rev-vdW-DF2 run on Br substituted for a single top-layer Ti atom at the Si/Ti-terminated (131) face of C54-structured TiSi2, bromine atom shifts off its nominal site on relaxing, crystal axes a < b < c (remark: metastable, as the impurity lies lower away from the site) finished: perpendicular height of bromine measured from the outermost atoms of the clean surface = 1.47 angstrom, Br displacement from the ideal lattice site = 2.10 angstrom, d_min(Br–Si) = 2.53 angstrom, d_min(Br–Ti) = 2.76 angstrom, q_Bader(Br) = -0.56 e, maximum host-atom displacement Δr_max = 0.20 angstrom